First-principles data

We ran r2SCAN+rVV10 on the band of the Si-B stretch of B bonded to two Cl and Si (mixed with the symmetric B-Cl stretch of Cl bonded to B; one mode per cell) at the reacting site after the step Si-H* + BCl3 → Si-BCl2* + HCl on Si(100)-(2×1):H with one H bonded to each Si of every dimer (1.2 nm² cell) (remark: the product may have lower forms) and found that its ω_harm is 863 cm⁻¹.
We ran r2SCAN+rVV10 on the reaction HfCl4 → HfCl3* + Cl* at a full inhibitor layer of butanal (bound by butanal → C4H7O* + ½ H2; 4.0 per nm²), less one molecule per cell, on pristine W(110) (1.48 nm² cell) and found that its Bader partial charge on the reacting W atom in the transition-state structure is 0.09 e, its Bader partial charge on the reacting Hf atom in the transition-state structure is 2.23 e and its Bader partial charge on the reacting Cl atom in the transition-state structure is -0.66 e.
When *CH3CCH → *CH3CC + *H over Cu(111) is calculated with rev-vdW-DF2, the breaking C-H bond distance at the TS is 1.43 Å, the magnitude of the imaginary vibrational wavenumber at the saddle point, slab kept rigid is 954 cm⁻¹, the net Bader charge on the adsorbate in the activated complex is -0.33 e and the zero-point energy correction to the forward activation energy is -0.21 eV.
We ran r2SCAN+rVV10 on wz-AlN:Mg,Zr with 16.7% Mg and 16.7% Zr as percentages of all cation sites ((0001) film at +2% biaxial strain, one quasi-random Al32Mg8Zr8N48 cell) and found that its effective number of nearest neighbors of Al is 3.9, its average first-shell bond length of Al is 1.917 Å, its effective number of nearest neighbors of Mg is 4.0, its average first-shell bond length of Mg is 2.084 Å, its effective number of nearest neighbors of Zr is 4.0 and its average first-shell bond length of Zr is 2.080 Å.